Calculated properties

formula, system, functional, remark, result
a Ga vacancy near the interface of SiO2 on GaN(1-100), "6.2 Å into the GaN from interface 2, at a site bonded to 4 N", HSE, one site in one model; this method missed its lab check, "vertical trap level above E_V of GaN, charge state 0 → -1 2.01 eV; E_relax after vertical transition (0 → -1) 0.60 eV; vertical trap level above E_V of GaN, charge state -1 → 0 0.93 eV; E_relax after vertical transition (-1 → 0) 0.48 eV; ΔQ (0/-1) 2.0 amu^½ Å"
H interstitial at Si3N4/polar GaN interfaces, "Ga-polar (0001) GaN/Si3N4 interface #1, site 3.7 Å into GaN, 1-fold coordinated to N at q = +1, 2-fold to Ga at q = -1", HSE, "one site in one model; a metastable level; the H stays a proton, with its electrons on the stack's own atoms; its depth differs with its charge; this method missed its lab check; includes rebonding", "vertical trap level above E_V of GaN, charge state -1 → 0 1.07 eV; E_relax after vertical transition (-1 → 0) 1.32 eV; ΔQ (0/-1) 6.0 amu^½ Å"
Ga vacancy near the interface between HfO2 and GaN(0001), "in GaN, 6.1 Å from interface 1 (GaN (0001), Ga face, against HfO2), 4 N neighbours", HSE, one site in one model; not converged with the cell's size; an unsure charge correction; this method missed its lab check, "vertical trap level above E_V of GaN, charge state -2 → -3 2.38 eV; E_relax after vertical transition (-2 → -3) 0.73 eV; vertical trap level above E_V of GaN, charge state -3 → -2 1.07 eV; E_relax after vertical transition (-3 → -2) 0.57 eV; ΔQ (-2/-3) 2.1 amu^½ Å"
near-interface Ga vacancy in a pseudomorphic Al0.25Ga0.75N/GaN(0001) heterostructure, "1.0 Å into the Al0.25Ga0.75N from interface 2, the N-face (000-1) of GaN against Al0.25Ga0.75N, site bonded to 4 N", HSE, one site in one model; this method missed its lab check, "vertical trap level above E_V of GaN, charge state -2 → -3 2.87 eV; E_relax after vertical transition (-2 → -3) 0.74 eV; vertical trap level above E_V of GaN, charge state -3 → -2 1.59 eV; E_relax after vertical transition (-3 → -2) 0.55 eV; ΔQ (-2/-3) 1.7 amu^½ Å"
Ga-on-Al substitution close to the Al2O3/GaN(0001) heterointerface, "4.8 Å into amorphous Al2O3 from interface 1 (Ga face, (0001), of GaN), site bonded to 4 O", HSE, one site in one model; one charge is only metastable; the glass itself may hold the carrier; this method missed its lab check; includes rebonding, "vertical trap level above E_V of GaN, charge state -1 → 0 1.51 eV; E_relax after vertical transition (-1 → 0) 2.39 eV; ΔQ (0/-1) 6.0 amu^½ Å"
N vacancy near the interface of pseudomorphic Al0.5Ga0.5N on GaN(0001), "1.5 Å deep on the Al0.5Ga0.5N side of interface 2 with N-polar (000-1) GaN, 2 Al + 2 Ga neighbours", HSE, one site in one model; one charge is only metastable; this method missed its lab check; includes rebonding, "vertical trap level above E_V of GaN, charge state -1 → 0 2.64 eV; E_relax after vertical transition (-1 → 0) 0.80 eV; ΔQ (0/-1) 5.1 amu^½ Å"